gaseous MoH(CO)2⁺, triplet, cation of: dicarbonylhydridomolybdenum by r2SCAN-D4//ωB97X-D3(BJ) (remark: a ground state's spin is unsure) -> electronic energy of the quintet relative to the triplet 0.30 eV